crystal	space group	case	functional	average outward displacement of the defect's nearest neighbors [Å]	maximum change in position of a host atom [Å]
barium zirconium titanium oxide Ba3ZrTi2O9	Amm2	neutral vacancy on the Ba sublattice (V_{Ba}) (site 1 of 2), 30-atom supercell	r2SCAN meta-GGA	0.057	0.114
TiSi2O6	C222	neutral vacancy on the Si sublattice (V_{Si}), 36-atom supercell	GGA-PBEsol	-0.295	1.204
copper cadmium titanium sulfide Cu2CdTiS4	I-42m	neutral Cd-on-Cu antisite defect (Cd_{Cu}), 32-atom supercell	GGA-PBEsol	0.209	0.218
SnGeSi	P3m1	neutral Sn-on-Si antisite defect (Sn_{Si}) (next to 4 Sn), 24-atom supercell	GGA-PBEsol	0.140	0.199